Computed values

## α-aluminum oxide (No. 167), Ni dopant on an Al site (Ni_Al), charge state +1, free-carrier scattering neglected, defect concentration 1 × 10²⁰ cm⁻³, directionally averaged
HSE06 (partly with r2SCAN force constants) + T-matrix and Boltzmann transport results
remark: the same calculation in r2SCAN missed its lab check on dopants that give free carriers; the defect's scattering is probably a little low
lattice thermal conductivity at 300 K (with only the defect's force-constant change): 35.6 W/(m K)

## polar orthorhombic (Pca21) ZrO2 with Ce on 3.12% of the cation sites, stress-free, one quasi-random Zr31CeO64 cell
PBEsol results
lattice constant a: 5.265 Å
lattice constant b: 5.064 Å
lattice constant c: 5.084 Å

## polar orthorhombic (Pca21) HfO2 with Er on 12.5% of the cation sites and compensating vacancies on 3.12% of the O sites, stress-free, one quasi-random Hf28Er4O62 cell, uniform polarization reversal with oxygen crossing the cation planes, through Pbcm
r2SCAN+rVV10 results
remark: 4f levels left out
volume per cation site (at the transition state): 33.29 Å³
theoretical band gap (at the transition state): 3.8 eV

## clean Rh(111), surface Rh atom (bonded to 9 Rh, and to C of the adsorbate; 0.1 Å above the adsorbate-free surface's top heavy atom) beside intact adsorbed CF3, coverage = 1.01/nm2
r2SCAN on r2SCAN+rVV10 geometries results
Bader charge of Rh (ground state): 0.06 e
Bader charge of Rh (with the core hole, counting its charge): -0.07 e

## w-AlN:Er with Er at 33.3% of cation sites, stress-free, Al32Er16N48 SQS supercell, one configuration
PBEsol results
longitudinal sound speed along c at open circuit: 6.54 km/s

## polar orthorhombic (Pca21) ZrO2 with Sc on 6.25% of the cation sites and compensating vacancies on 1.56% of the O sites, (111) film at -1% biaxial strain, one quasi-random Zr30Sc2O63 cell, lowest unconstrained path found for polarization reversal in 32 formula units
LDA results
remark: not checked against measurements; its saddle is one of uniform reversal
switching barrier: 19.6 meV per formula unit

## dimerized Si(100)-(2×1) surface saturated with one H atom per dimer atom, reaction Si-H* + SiH3Me → Si-SiH2Me* + H2 (SiH3Me = methylsilane), 1.18 nm² surface unit cell
rev-vdW-DF2//r2SCAN+rVV10 results
remark: r2SCAN+rVV10 missed its lab check on barriers
activation barrier (from the adsorbed state): 2.19 eV
transition-state energy (relative to the separated reactants): 1.94 eV

## adsorbed Mo(c-CCHCHCHCH)(CO)2(NO) on Mo(321)
rev-vdW-DF2 results
net Bader charge on the adsorbate: -3.59 e
work function change on adsorption (one adsorbate per 1.67 nm²): 0.08 eV
highest harmonic wavenumber of the adsorbate: 3108 cm-1

## amorphous GaZnO_x (Ga/Zn = 1/5), Zn atom (bonded to 4 O; 3.47 Å from the defect) at interstitial H (charge +1; as a hydroxyl; nearest metals Ga at 2.3 Å, Zn at 2.6 Å, Ga at 2.7 Å, Zn at 2.9 Å and Zn at 3.1 Å)
r2SCAN results
remark: not checked against measurements; a learned potential made the glass; without the cell's charged background, about 0.2 eV higher per unit of positive charge; with the core hole its sign may differ
initial-state Zn 1s binding-energy shift (relative to its element's mean in the defect-free film): -0.28 eV
initial-state Zn 1s binding-energy shift (relative to the same atom without the defect): 0.11 eV

## L10 PtZn (P4/mmm), r2SCAN structure
LAK + Boltzmann transport with a constant mean free path results
remark: the same calculation in r2SCAN missed its lab check
ordinary weak-field Hall coefficient at 295 K (negative if electron-like) (field along a): -0.121 ×10⁻¹⁰ m³/C
ordinary weak-field Hall coefficient at 295 K (negative if electron-like) (field along c): 3.66 ×10⁻¹⁰ m³/C
ordinary weak-field Hall coefficient at 295 K (negative if electron-like) (averaged over directions): 1.14 ×10⁻¹⁰ m³/C

## 4-atom Ir nucleus on low-cristobalite SiO2(101) covered with 4.9 NH2 per nm², lowest-lying isomer found, unreacted with the support
HSE06+D3(BJ)//r2SCAN+rVV10 results
remark: the same calculation in r2SCAN+rVV10 missed its lab check; may include a change of the surface itself; rests on an intact structure that is metastable against reacting with the surface; the surface is metastable, as it has a lower form
binding energy per atom against isolated adatoms (positive if bound): 0.83 eV
binding energy per atom against free atoms (positive if bound): 3.71 eV
energy to split into adsorbed clusters of 2 and 2 atoms: 2.65 eV

## free pair of neutral hydrogen and iron atoms, lowest-energy state found, separate α and β spatial orbitals
scalar-relativistic r2SCAN results
expectation value of S² (0.25 Å apart): 3.75
expectation value of S² (0.3 Å apart): 3.75
expectation value of S² (0.35 Å apart): 3.75
expectation value of S² (0.4 Å apart): 3.75
expectation value of S² (0.45 Å apart): 3.76
expectation value of S² (0.5 Å apart): 3.76

## the second transition state in the aqueous cleavage of the Si-As bond of Si(OH)3-AsH2 (a cluster model of arsenic-doped silicon) by F⁻, 3 further explicit waters, etchant at 1 mol/L, associative path; at this point: Si-As breaks
B3LYP-D4/C-PCM results
Si-As distance (bond to the leaving group): 3.002 Å
magnitude of the imaginary frequency: 113 cm-1

## polar orthorhombic (Pca21) Hf0.5Zr0.5O2 with Ga on 6.25% of the cation sites and compensating vacancies on 1.56% of the O sites, (001) film at -2% biaxial strain, one quasi-random Hf15Zr15Ga2O63 cell, uniform polarization reversal through the tetragonal structure
r2SCAN+rVV10 results
volume per cation site (at the transition state): 32.47 Å³
theoretical band gap (at the transition state): 4.1 eV

## clean GaAs(110), reaction Mg (adatom) + Ga (top layer) → Mg (top layer) + Ga (adatom) (an adatom's exchange into the top layer), 1.35 nm² cell
HSE06-D3(BJ)//r2SCAN+rVV10 results
remark: not checked against measurements
activation barrier: 1.13 eV
reverse barrier: 0.94 eV

## bixbyite indium(III) oxide (No. 206), Ge–N complex (Ge_In–N_O), charge +3, spin 1/2, on the In site with 6 O at a mean 2.19 Å, about C1 symmetry, nucleus: In with 6 O at 2.11 to 2.30 Å, 3.21 Å from the atom with the most spin
r2SCAN on HSE06 geometries results
quadrupole coupling eQVzz/h of ¹¹⁵In: 167 MHz
net spin on the atom (in its Voronoi cell): 0.009 electrons